Computed values

A C atom (in C7H9Ru; bonded to H, 2 C and Ru; one of 4 alike) of the adsorbed product of the step N-H* + Ru(EtCp)2 → N-Ru(EtCp)* + EtCpH on (0001) face of beta-Si3N4 bearing 6.0 NH2 and 6.0 NH species per square nanometre (coverage 0.67 per nm²) was studied in PBEsol ΔSCF on r2SCAN+rVV10 geometries (remark: not checked against measurements; the product may have lower forms), where its core-level C 1s binding-energy shift (relative to C bonded to H, 2 C and Ru in gaseous Ru(EtCp)2, 1.43, 1.43 and 2.18 Å from its heavy neighbours) equals -1.21 eV.

Within ωB97M-V//ωB97X-D3(BJ), the gas-phase dissociative ionization e⁻ + SiCl2(OMe2) → SiCl2 + Me2O⁺ + 2 e⁻ (remark: not checked against measurements) is found to have a thermodynamic threshold (T = 0 K) of 10.40 eV.

Within ωB97M-V/SMD//B3LYP-D4, the transition state in the aqueous cleavage of the Si-N bond of Si(OH)3-N(SiH3)2 (a cluster model of silicon nitride) by HCl (3 further explicit waters, etchant at 1 mol/L, its parts already together, direct path with no adduct; at this point: Si-Cl forms and Si-N breaks) is found to have a Wiberg index of the scissile Si–N bond to the leaving group of 0.20, an IAO charge on the central Si atom of 1.75 e, an IAO charge on the leaving N of -1.14 e and a forming-bond Si–Cl Wiberg index of 0.68.

the reaction cyclo[CH2CHCHCHCHCH]* → C6H6* + H* on Al-terminated Al3Ti(110) was studied in optB88-vdW//rev-vdW-DF2 (remark: not checked against measurements), where its ΔEr (each adsorbed species calculated separately) equals -0.38 eV.

AlMe3 adsorbed on hydroxylated α-Al2O3(0001), with 15.3 bridging OH per nm² (coverage 0.73 per nm², intact) was studied in RPBE-D3//r2SCAN+rVV10 (remark: not checked against measurements), where its adsorption energy relative to ½ Al2Me6 equals -1.08 eV.

wurtzite Ga0.75Sc0.25N with B on 8.33% of the cation sites (stress-free, one quasi-random Ga32Sc12B4N48 cell) was studied in r2SCAN (remark: not checked against measurements), where its squared thickness-mode coupling factor k_t² equals 6.6 %.

Within r2SCAN+rVV10, ZrO2:Al (Pca2₁, Al on 12.5% of cation sites, 3.12% of O sites vacant for charge balance), dopants filling adjacent (010) cation planes in turn (stress-free, Zr28Al4O62 cell, single domain, axis 1 the long one and 3 along the polarization as counted from fluorite) (remark: not checked against measurements; the polar phase is strongly distorted) is found to have a piezoelectric charge coefficient (d33) of -2.5 pm/V, a piezoelectric charge coefficient (d31) of 5.7 pm/V, a piezoelectric charge coefficient (d32) of -3.0 pm/V, a piezoelectric charge coefficient (d15) of -0.6 pm/V, a piezoelectric charge coefficient (d24) of 23.0 pm/V and a d33,f (clamped film, along c) of -2.00 pm/V.

Within r2SCAN+rVV10, an F atom (in HF, which has no bond to the surface; bonded to H) of reacted XeF2 (split into Xe (with no bond to the surface), F (on Ru) and HF (with H from the slab, with no bond to the surface)) on Ru(0001) surface with a monolayer of hydrogen adsorbed at fcc hollow sites (coverage 0.99 per nm²) (remark: other products may be lower) is found to have a F–H bond length of 0.93 Å and a height above the topmost non-hydrogen atom of the adsorbate-free surface of 3.5 Å.

An O atom (bonded to 4 In; 3.45 Å from the defect) at an O vacancy holding one H (charge -1; as H on metal; the missing O was bonded to 3 In; nearest metals In at 1.4 Å, In at 1.9 Å, In at 2.3 Å, In at 3.1 Å and In at 3.8 Å) in non-crystalline In2O3 was studied in r2SCAN (remark: not checked against measurements; a learned potential made the glass; metals trap two of the electrons, and in HSE06 such forms are almost never as stable as charge +1; without the cell's charged background, about 0.2 eV higher per unit of positive charge; with the core hole its sign may differ), where its initial-state oxygen 1s core-electron binding energy minus its mean value in the film without defects equals 0.11 eV and its initial-state ΔBE(O 1s) vs. the same atom without the defect equals 0.07 eV.

cubic Mo (space group Im-3m, no. 229) (in shear on (110) along [001], other stresses relaxed) was studied in r2SCAN (remark: this method missed its lab check), where its ideal shear strength τ_max (first peak of true stress vs. strain) equals 22.5 GPa and its ratio of ideal shear strength to shear modulus equals 0.224.

Within r2SCAN, O interstitial defect in amorphous InGaZnO4, cooling rate = 3 K/ps (at a site where it rests at charge 0 as a peroxide ion, with O bonded to Ga at 1.93 Å, Ga at 1.94 Å, and O bonded to In at 2.25 Å, Zn at 2.38 Å, Fermi level at the conduction band minimum, against ½O2) (remark: a learned potential made the glass; not checked against measurements, and a related check on crystals missed; one site in one model) is found to have an E^f (q = 0) of 0.72 eV and an E^f (q = -2) of -0.50 eV.

Within rev-vdW-DF2, the reaction SiI2N(C(CH3)(NCH3))(CH3)* → SiIN(C(CH3)(NCH3))(CH3)* + I* on Sc/Si-terminated ScSi(010) (axes c < a < b) (remark: this method missed its lab check; the program warned about an electronic state; the saddle is mainly another motion than the bond's breaking) is found to have a barrier height from the adsorbed reactant to the transition state of 0.05 eV.

Within r2SCAN+rVV10, Y on S's site in free-standing monolayer 2H-WS2 (remark: a lower bound, as the guest's own compounds aren't counted; not checked against measurements) is found to have an E_f(q = 0), W-rich, μ_Y = μ(hcp Y) of 0.65 eV and an E_f(q = 0), S-rich, μ_Y = μ(hcp Y) of 1.92 eV.

Within scalar-relativistic r2SCAN, an isolated neutral Mg–Pt atom pair (lowest electronic state found) is found to have an ε_HOMO(R = 0.6 Å) of -5.69 eV, an ε_HOMO(R = 0.7 Å) of -5.20 eV, an ε_HOMO(R = 0.8 Å) of -4.84 eV, an ε_HOMO(R = 0.9 Å) of -4.20 eV, an ε_HOMO(R = 1 Å) of -3.74 eV and an ε_HOMO(R = 1.1 Å) of -3.41 eV.

Within ωB97X-D3(BJ), gaseous SnCl2(NH3)⁺ (doublet, cation of: amminedichlorotin) is found to have a Sn Hirshfeld charge of 0.69 e, a Hirshfeld charge per Cl atom of -0.07 e, a Hirshfeld fragment charge of the coordinated ammonia molecule of 0.44 e, a Hirshfeld spin population ρ_spin(Sn) of 0.59, a Hirshfeld spin population per Cl atom of 0.17 and a Hirshfeld spin population of the ammine ligand of 0.07.

Sb interstitial in a-SiO2 (charge -1, Fermi level at mid-gap, mean over cells' lowest sites) was studied in DD-PBE0 on r2SCAN geometries (remark: not checked against measurements; a learned potential made the glass), where its solution energy relative to an isolated Sb atom equals 3.05 eV.

Within RPBE on rescaled r2SCAN geometries, a free-standing (100) nanofilm (thickness 1.75 nm) of cubic CoSi (space group P2_13, no. 198) (32 atomic layers, both faces Co/Si-terminated and cut 1.32 Å above the next Co/Si layer) (remark: this method missed its lab check on elements' work functions) is found to have a work function of 4.56 eV.

cubic C (space group Fd-3m, no. 227) (in compression along [110], other stresses relaxed) was studied in r2SCAN, where its elastic strain energy per atom under a compressive strain of 12% equals 396.0 meV atom⁻¹, its elastic strain energy per atom under a compressive strain of 14% equals 563.0 meV atom⁻¹, its elastic strain energy per atom under a compressive strain of 16% equals 768.1 meV atom⁻¹, its elastic strain energy per atom under a compressive strain of 18% equals 1015.7 meV atom⁻¹, its elastic strain energy per atom under a compressive strain of 20% equals 1308.2 meV atom⁻¹ and its elastic strain energy per atom under a compressive strain of 22% equals 1641.7 meV atom⁻¹.

Within r2SCAN+rVV10, In-substituted Al0.75Sc0.25N in the rocksalt structure (In cation-site fraction 12.5%) (stress-free, one quasi-random Al30Sc12In6N48 cell) is found to have an effective coordination number of N of 5.7 and a mean bond length around N of 2.108 Å.

Within r2SCAN with HSE06 band edges, Zr replacing Al in alpha-AlF3 (remark: such peaks were too low in GaN; this method missed its lab check on levels) is found to have an emission maximum assuming radiative hole capture by a center of charge 0 of 6.11 eV.

Within ωB97M-V/SMD//B3LYP-D4, the aqueous cleavage of the Si-Si bond of SiH(GeH3)(SiH3)-SiH3 (a cluster model of SiGe) by HF (3 further explicit waters, etchant at 1 mol/L, associative path) (remark: this method missed its lab check) is found to have an electronic energy ΔE of the prereaction complex referenced to the free reactants of -21.7 kJ/mol, an electronic energy of the first transition state (Si–F bond formation with 2 hydrogen transfers) with respect to the isolated reactants of 31.9 kJ/mol, an electronic energy ΔE of the addition intermediate referenced to the free reactants of 30.0 kJ/mol, an electronic energy of the second transition state relative to the separated reactants (Si-Si breaks and H transfer) of 81.9 kJ/mol and an electronic energy ΔE of the product complex referenced to the free reactants of -82.8 kJ/mol.

Within r2SCAN ΔSCF, an interstitial O atom in wurtzite AlN (space group P6_3mc, no. 186) (charge -2, atom: O with 3 Al at 1.79 Å, part of the defect) (remark: such values missed their lab check) is found to have an O 1s binding energy minus that of oxygen substituting for nitrogen in charge state +1 of -5.55 eV, an initial-state O 1s binding-energy shift with respect to the O_N defect with charge +1 of -5.91 eV and a final-state relaxation contribution to the O 1s BE shift (reference: O on the N sublattice at charge +1) of 0.36 eV.

The 12 O atoms (those within 4 Å of the defect) at interstitial H (charge -1; as H on metal; nearest metals In at 1.8 Å, In at 2.0 Å, In at 2.9 Å, In at 2.9 Å and In at 3.0 Å) in amorphous In-Zn oxide (In:Zn = 1:1) was studied in r2SCAN (remark: not checked against measurements; a learned potential made the glass; usually not the lowest form at this charge; without the cell's charged background, about 0.2 eV higher per unit of positive charge), where its mean O 1s ΔBE (initial state, same atoms, defective minus defect-free) equals -0.09 eV.

hexagonal BaGe3 (space group P6_3/mmc, no. 194) (r2SCAN structure) was studied in LAK + Boltzmann transport with a constant mean free path (remark: not checked against measurements), where its transverse Lorentz-force magnetoresistance Δρ/ρ (mean over three axes, B × MFP = 100 T nm) equals 1.2 %, its transverse Lorentz-force magnetoresistance Δρ/ρ (mean over three axes, B × MFP = 1000 T nm) equals 27 %, its longitudinal orbital magnetoresistance Δρ/ρ at Bℓ = 100 T nm, averaged over three axes equals 0.59 % and its longitudinal orbital magnetoresistance Δρ/ρ at Bℓ = 1000 T nm, averaged over three axes equals 12 %.